Within DFT-PBEsol, CsCl-type InRh is found to have an energy of formation of -0.43 eV/atom.
Within DFT-PBEsol, a (110) film of TiAu (about 7 Å thick) is found to have a density of states within about 0.2 eV of the Fermi level of 1.079 states/eV per atom, a spin polarisation near the Fermi level of 25.66 % and a largest spin moment on one atom of 0.694 μB.
GeSi2(100) surface (space group No. 12) (11.8 Å film with H-terminated surfaces) was studied in optB86b-vdW, where its ionization energy equals 4.71 eV.
Within r2SCAN+D3(BJ), BiSbTe3 (space group P21/m) is found to have a lattice constant a of 7.517 Å, a lattice constant b of 4.334 Å, a lattice constant c of 10.71 Å, a density of 6.979 g/cm³, a mean distance to the nearest neighbour of 3.018 Å and a β of the conventional cell of 103.4 °.
Within DFT (r2SCAN), NbZr2CN2(010) surface (space group No. 44) (6.8 Å thin film) is found to have a mean distance to the nearest neighbour of 2.198 Å, a distance between the film's outermost nuclei of 4.729 Å and a shortest distance between two atoms of 2.055 Å.
MgZn3O4 (space group P-43m) was studied in DFT-PBE (remark: doubtful: it includes the strain energy of another functional's geometry), where its energy of mixing from ZnO and MgO in the F-43m structure equals -9.002 meV/atom.
Within hybrid DFT (HSE06), Pb substituting for In in InScO3 (space group R3c) (1 in 8) is found to have a calculated gap between filled and empty levels of 1.053 eV, a net spin moment of the cell of 1 μB and a largest spin moment on one atom of 0.166 μB.
Within DFT-PBEsol, Pb substituting for Ga in a sheet of InGaSeTe (1 in 9) (remark: doubtful) is found to have a work function of 4.80 eV.
Al4InYGa4N10 (space group No. 6) was studied in DFT-PBE (remark: doubtful: it includes the strain energy of another functional's geometry), where its energy of mixing from Ga2InAl2N5 and Ga2YAl2N5 in the R3m structure equals -17.74 meV/atom.
Within DFT (r2SCAN), Sb substituting for Sn in SnGe7 (space group Amm2) (1 in 4) is found to have a substitution energy of 0.58 eV.
A neutral vacant silicon site in ε-FeSi-type nickel monosilicide (calculated in a cell of 32 atoms) was studied in DFT-PBE, where its density of states within about 0.4 eV of the Fermi level equals 0.364 states/eV per atom.
The (001) surface of NaO3Cl (space group P21/m) (6.2 Å film) was studied in HSE06@PBE, where its electron affinity equals 0.95 eV.
Within DFT-PBE, a nitrogen-for-sulfur substitution in SnNbS2 (space group No. 194) (1 out of 16) (remark: doubtful: it includes the strain energy of another functional's geometry) is found to have a substitution energy of 1.37 eV.
An antimony-for-germanium substitution (site 3 of 3) in Ge3Si13 (space group No. 160) (1 out of 6) was studied in DFT (r2SCAN), where its lattice constant a equals 7.792 Å, its lattice constant c equals 18.98 Å, its mean distance from the doped site to its 4 nearest neighbours equals 2.571 Å and its change in volume per atom equals 1.188 %.
Within r2SCAN+D3(BJ), a 2D form of tin tetrafluoride (SnF4) (space group No. 139) (1 layer thick) is found to have an electron affinity of 6.27 eV.
Within DFT (LDA), a sheet of PbSnSe3 (space group P3m1) (1 layer) is found to have a density of states within about 0.2 eV of the Fermi level of 0.363 states/eV per atom.
monoclinic zirconium oxide(010) surface (space group No. 14) (5.2 Å thin film) was studied in DFT (LDA), where its ionization energy equals 4.24 eV.
Within DFT-PBEsol, a palladium-for-lithium substitution in griceite (lithium fluoride) (1 out of 27) is found to have a net spin moment of the cell of 1 μB and a largest spin moment on one atom of 0.746 μB.
Within LAK, the (001) surface of LuNbO4 (space group P21) (16.0 Å film) (remark: doubtful: it includes the strain energy of another functional's geometry) is found to have a surface energy of 2.12 J/m2.
A neutral vacant oxygen site (site 3 of 3) in strontium orthotitanate (Sr2TiO4) (space group No. 71) (35-atom supercell at -0.75% (100) epitaxial strain) was studied in DFT-PBEsol (remark: doubtful: the moment doesn't fit the electron count, so bands are partly filled on this k-mesh), where its net spin moment of the cell equals 1.111 μB and its largest spin moment on one atom equals 0.087 μB.
Pb4S2SeTe(100) surface (space group No. 12) (7.0 Å thin film) was studied in DFT (r2SCAN), where its ionization energy equals 5.35 eV.
zinc-blende SnGe(110) surface (8.8 Å film with H-terminated surfaces) was studied in DFT (LDA), where its ionization energy equals 4.57 eV.
Within DFT-PBE, a zirconium-for-niobium substitution in bismuth niobate (BiNbO4) (space group No. 13) (1 out of 4) is found to have a substitution energy of -0.17 eV.
Within DFT (LDA), NiPt2(0001) surface (space group No. 164) (19.4 Å thin film) is found to have a density of states within about 0.2 eV of the Fermi level of 1.684 states/eV per atom, a spin polarisation near the Fermi level of -44.87 % and a largest spin moment on one atom of 0.854 μB.